Simulation summary

| compound | symmetry | case | method | remark | result |
|---|---|---|---|---|---|
| isolated Mo(ads) on biaxially strained Cu(111) (ε = −1.5%, compressive) | - | - | PBEsol | the same calculation in r2SCAN+rVV10 missed its lab check on metal adatoms | E$_{b}$ of the adatom relative to the free atom (negative = bound) -2.854 eV |
| bixbyite In$_{2}$O$_{3}$ | Ia$\bar{3}$, No. 206 | defect pair of Zn substituting for In and an In-site vacancy, charge -1, spin 1/2, on the In site with 6 O at a mean 2.18 Å and the In site with 6 O at a mean 2.19 Å, about C1 symmetry, nucleus: In with 6 O at 2.11 to 2.47 Å, 2.47 Å from the atom with the most spin | PBEsol on HSE06 geometries | - | indium-115 quadrupole coupling constant eQV_zz/h 272 MHz; Voronoi atomic spin population ρ -0.001 electrons |
| clean NiSi(010) surface (indexed in Pnma with b as the shortest axis) | - | N atom (bonded to 3 Si, and to Si of the surface) of intact adsorbed trisilylamine, 0.89 nm⁻² coverage | r2SCAN+rVV10 | the thin slab distorts; the surface is metastable, as it has a lower form; partly dissociated, with a bond stretched by over 18%; at best metastable, as a reacted form is lower | minimum bond distance r$_{min}$(N–Si) 1.79 Å; length of the longest nitrogen–silicon bond 1.90 Å; d(N–Si_surf) 1.89 Å; height above the topmost non-hydrogen atom of the adsorbate-free surface 1.8 Å |
| hydrogen-terminated GaN(0001) surface | - | reaction H* + H* → H2(g) (recombinative desorption) at two neighbouring top atoms (Ga-H and Ga-H), 0.75 ML H coverage, 1.05 nm² surface cell | rev-vdW-DF2//r2SCAN+rVV10 | r2SCAN+rVV10 missed its lab check on barriers | ΔE‡ 2.41 eV; E$_{b}$,rev referenced to the adsorbed products 0.32 eV |
| gaseous Mo(NtBu)2Br2 | - | name: dibromobis(tert-butylimido)molybdenum | B2GP-PLYP-D3(BJ)//ωB97X-D3(BJ) | not checked against measurements | electron affinity (vertical) 0.73 eV; EA_adiab 1.40 eV; negative-ion vertical detachment energy 1.79 eV |
| fivefold-coordinated site on GaF$_{3}$(01$\bar{1}$2) | - | reaction Ga* + 3 F* + Hhfac(g) → Ga vacancy + GaF2(hfac)(g) + HF(g) at a top Ga atom (originally bonded to 5 F), surface unit cell of 2.01 nm² | ωB97M-V//r2SCAN+rVV10 | r2SCAN+rVV10 missed its lab check on which materials etch | overall reaction energy, normalized per atom removed 3.71 eV |
| alpha-Al2O3 | R-3c | Si on Al's site next to a vacancy of Al, charge +1, spin 3/2, about C3 symmetry, nucleus: Si with 6 O at 1.77 to 1.87 Å, part of the defect, 3.8 Å from the atom with the most spin | DD-PBE0 on HSE06 geometries | the ground state is unsure; the isotropic part lacks core polarization | ²⁹Si a$_{iso}$ 0.48 MHz; ²⁹Si anisotropic hyperfine parameter b (with A∥ = a + 2b) -0.17 MHz |
| formation of Rh* and F* from RhF* on the Rh(111) surface with N preadsorbed at an areal density of 6.0 nm⁻² | - | 1.01 nm² surface supercell | harmonic transition-state theory on rev-vdW-DF2 | this method missed its lab check on clean surfaces' barriers; the layer has a lower arrangement that the search missed | 200 °C forward rate constant, log10(k/s⁻¹) 3.8; 300 °C forward rate constant, log10(k/s⁻¹) 5.3; 400 °C forward rate constant, log10(k/s⁻¹) 6.3; log10(k$_{rev}$/s⁻¹) at 300 °C, per site at unit coverages 8.9 |
| clean NiAl(110) surface | - | C atom (in CF2; bonded to 2 F, and to Ni of the surface) of reacted CF3 (split into CF2 (on Ni) and F (on Al)), 1.08 nm⁻² coverage | r2SCAN+rVV10 | other products may be lower | C–F bond length 1.31 Å; d(C–Ni_surf) 1.80 Å; height above the topmost non-hydrogen atom of the adsorbate-free surface 1.8 Å |
| wurtzite Al$_{0.75}$Sc$_{0.25}$N co-doped with Mg (4.17% of cation sites) and Si (4.17% of cation sites) | - | σ = 0, single SQS configuration, Al$_{32}$Sc$_{12}$Si$_{2}$Mg$_{2}$N$_{48}$ | LDA | the same calculation in r2SCAN+rVV10 missed its lab check | high-frequency relative permittivity ε$_{∞}$ perpendicular to c 5.15; ε$_{zz}$^∞ (z ∥ c) 5.42 |
| a-SiN:H with 20 at.% H (Si$_{44}$N$_{62}$H$_{26}$ model) | - | reaction Si-N + HBr → Si-Br + H-N of one molecule with one Si-N bond, arithmetic mean across 2 typical bonds | r2SCAN+rVV10 | this method missed its lab check on reaction energies; the glass is a bond-switching model; many such bonds gave no path; at some sites it includes a lasting rearrangement of the glass | Δ$_{r}$E relative to the infinitely separated molecule and glass, negative if exoergic -0.05 eV |
| Si | - | C at an interstitial site, in the most stable geometry along its diffusion pathway | HSE06 | the same calculation in r2SCAN missed its lab check | relaxation volume in charge state 0 7.8 Å3 |
| N on O's site in a stack of amorphous Al2O3 between TaN(001) electrodes | - | 2.1 Å from the electrode's outer plane at interface 1, at a site bonded to 2 Al + 1 Ta, 8.0×10¹³ per cm² | LAK | one site in one model | Bader electrons gained by the electrode from the defect -0.49; Bader charge of the N atom -2.19 e |
| amorphous Si3N4 with 4.3 NH2 and 4.3 NH per nm² | - | C atom (bonded to 2 H, C and Ga; one of 3 alike) of intact adsorbed GaEt3, coverage 0.86 per nm² | PBEsol ΔSCF on r2SCAN+rVV10 geometries | its lab check passed, but had no case like this; one small patch, and a learned potential made the glass; the surface is metastable, as it has a lower form | C 1s binding energy (referenced to the vacuum level of the adsorbate-free surface, calibrated to one measured line) 287.42 eV |
| the aqueous cleavage of the Si-Si bond of Si(SiH3)F2-SiH3 (a cluster model of silicon) by HO2⁻ (keeping its O-O bond) | - | 3 further explicit waters, etchant at 1 mol/L, associative path | ωB97M-V/SMD//B3LYP-D4 | this method missed its lab check; rough, as its top isn't a saddle | ΔG‡(25 °C, largest rise from reactants or any earlier minimum, incl. off-path) 69.4 kJ mol⁻¹; base-10 logarithm of the per-bond Eyring rate in s⁻¹ at 25 °C and an etchant concentration of 1 mol L⁻¹ 0.6; log_10 of the per-bond second-order Eyring rate constant (M⁻¹ s⁻¹) at 25 °C in the dilute limit 9.6 |
| a 4-layer stack of WSe2 in AbA BcB CaC AcA stacking | - | sites lettered from the bottom, anions in capitals | optB86b-vdW | not checked against measurements | a (constrained to the monolayer lattice constant a$_{ML}$) 3.297 Å; interlayer binding energy per interface 25.00 meV/Å^2; ΔV (top vacuum − bottom vacuum) -101.3 mV; 2D polarization P$_{z}$ (+z upward, normal to the layers) -0.897 pC/m |